First-principles data

Calculations on Ba₂SrIn₂O₆ [No. 139] with r2SCAN yield a calculated direct band gap of 2.11 eV.

Calculations on BiScUO6 [P-31c] with r2SCAN yield a calculated direct band gap of 1.75 eV and a calculated SOC-corrected band gap of 1.58 eV.